Simulation summary

C6H12AgN2O8 in P-1, at 8 GPa by HSE06+D3(BJ) -> computed E_g 0.00 eV
Ni3Pt4Co in I4/mmm, tetragonal, under an applied pressure of 3 GPa by optPBE-vdW -> computed E_g 0.00 eV
RuLaBa2O6 in R-3, rhombohedral by evGW@r2SCAN -> computed E_g 2.48 eV
Ge2Ga2Te5 in P-3m1, trigonal, under biaxial strain of +1% in the (0001) plane by MN15-L -> computed E_g 0.00 eV
Al2In3As2Sb3 in Cm, monoclinic by GGA-PBEsol (remark: doubtful: the gap is so narrow that the bands may be crossed or inverted) -> computed E_g 0.08 eV
Ga2O3 (gallium oxide) in C2/m, monoclinic by GGA-PBEsol -> computed E_g 1.15 eV; vs experimental value: Ga2O3 (β, C2/m): band gap 4.8 eV (298 K)
As4Te3 in R-3m, rhombohedral by HSE -> computed E_g 0.00 eV
ZnCd3S3Te in P3m1, trigonal, +1% [11-20] uniaxial strain by DFT-LDA -> computed E_g 0.00 eV